Crystal & Symmetry & Method & Result \\
\hline
UPdCaSe$_{3}$ & No. 11 & r²SCAN & volume 24.6 Å³/atom \\
ScMgIr4 & F-43m & r²SCAN & interband ε2 (0.5 eV) 86; interband ε2 (0.75 eV) 80; interband ε2 (1 eV) 56; interband ε2 (1.25 eV) 47; interband ε2 (1.5 eV) 47; interband ε2 (2 eV) 51 \\